DFT (PBEsol) gives NaAgCl$_{2}$ in P4/mmm a calculated band gap of 1.15 eV. r2SCAN meta-GGA predicts that TaWMoN$_{3}$ in P3m1 has a calculated band gap of 0.00 eV.